First-principles data

crystal  space group  method  result
LaZnSnH  P4/nmm  DFT (r2SCAN)  N_5d(E$_{F}$) of La in states/(eV·La atom) 0.072; N_4f(E$_{F}$) of La in states/(eV·La atom) 0.045; N_3d(E$_{F}$) of Zn in states/(eV·Zn atom) 0.005; N_5s(E$_{F}$) of Sn in states/(eV·Sn atom) 0.004; N_5p(E$_{F}$) of Sn in states/(eV·Sn atom) 0.14; N_1s(E$_{F}$) of H in states/(eV·H atom) 0.010
Ba2PuO2(AsO4)2  C2/m  DFT (r2SCAN)  mean atomic volume 16.7 Å³/atom
mercuric oxide  I4/mmm  DFT (r2SCAN)  minimum mercury–oxygen bond distance d$_{min}$ 2.40 Å
Na$_{2}$Mg$_{2}$SbP  P4mm  DFT (r2SCAN)  effective mass of electrons in the (001) plane 0.28 m_0; electron effective mass along [001] 0.45 m_0
PdPt2Al2  P4/mbm  DFT (r2SCAN)  Re(ε) at 633 nm -2.2; imaginary dielectric function ε$_{2}$(633 nm) 18
Sc$_{4}$MgIr$_{5}$  P4/mmm  DFT (r2SCAN)  heat of formation -0.99 eV atom⁻¹
Ta$_{2}$PdS$_{5}$  C2/m  DFT (r2SCAN)  number of 4d electrons per palladium atom in filled states 8.9; centre of gravity of the occupied Pd 4d states with respect to the Fermi energy -3.09 eV; number of 5d electrons per tantalum atom in filled states 3.8; number of 3p electrons per sulfur atom in filled states 4.4; centre of gravity of the occupied S 3p states with respect to the Fermi energy -3.70 eV
Sr5V3O12Cl  P63/m  DFT (r2SCAN)  C11 90.5 GPa; C12 24.0 GPa; C13 56.7 GPa; C33 149 GPa; C44 33.8 GPa